Calculated properties

Within HSE06 ΔSCF on r2SCAN+rVV10 geometries, a C atom (in C6H15HfN2; bonded to 2 H, N and C) of the adsorbed product of the step O-Hf(NEtMe)3* → O-Hf(NEtMe)(NMeCHMe)* + HNEtMe (earlier: Hf(NEtMe)4 binds at O-H and loses NEtMe as HNEtMe) on α-cristobalite SiO2(101) with 4.9 single silanols per nm² (coverage 0.61 per nm²) (remark: not checked against measurements; the product may have lower forms) is found to have a core-level C 1s binding-energy shift (relative to C bonded to 2 H, N and C in gaseous Hf(NEtMe)4) of -0.04 eV.